Calculations on the (11$\bar{2}$0) surface plane of gamma-In$_2$Se$_3$ (P6$_1$, no. 169) with r2SCAN yield a molecular H$_2$ adsorption energy (DFT, r2SCAN) of -0.07 eV.
Calculations on Ti8O2N3 (C2/m) with r2SCAN yield a r²SCAN ΔE$_{ads}$(F) of -2.641 eV.
With r2SCAN, we obtain for Hf8C5 (R-3m) a modulus of elasticity in shear of 115 GPa and a modulus of elasticity of 283 GPa.
Measurements on Co (fcc, Fm-3m) find a work function of 5 eV. With r2SCAN, we obtain for the (110) surface plane of fcc Co an electron work function of 4.55 eV.